Calculated properties

Compound  Case  Method  r$_{min}$(Fe-Fe) within the cluster [Å]  Shortest bond length to surface W [Å]  sum of the Bader charges of the cluster atoms [e]  Hirshfeld net spin population N↑ − N↓ of the cluster [μ_B]  Adhesion energy relative to the free cluster frozen in its supported geometry (positive = bound) [eV]
4-atom Fe cluster on bare W-terminated WC(0001)  most favorable stacked or standing-up configuration  r²SCAN+rVV10  2.32  2.53  -0.16  11.4  9.24